Computed values

The initial uptake of tricarbonyl(trimethylenemethane)ruthenium after the inhibitor benzenethiol (100 Pa; a full layer wherever it stays) on bare Ru(0001) vs. methylated a-SiO2 as a SiOCH model (2.8 nm⁻² Si-CH3, 1.4 nm⁻² OH) (precursor at 10 Pa) was studied in transition-state theory on rev-vdW-DF2//r²SCAN+rVV10 (no better than guessing on published processes) (remark: this method missed its lab check on sticking probabilities; first steps on ideal surfaces, not a film's selectivity; one patch of a glass that a learned potential made; the slab may have a lower form; this approach missed its lab check on selectivity; uptake on Ru(0001) is rough; uptake on SiOCH may be too low), where its log10 of the uptake rate on Ru(0001) over that on SiOCH (150 °C) equals -2.9.